compound	space group	method	orbital moments (spins along c, Ni) [μB]	orbital moments (spins along a, Ni) [μB]
hexagonal CaNi2Pt3	P6/mmm, hexagonal	r²SCAN+SOC	0.019	0.016